Simulation summary

orthorhombic GaAl2BO6 (Pnma)
functional: HSE06 hybrid DFT
ΔEf: -2.70 eV atom⁻¹

Hg2GeTe2Se2 (C2), (011) surface
functional: r²SCAN+rVV10
surface energy σ: 0.39 J/m2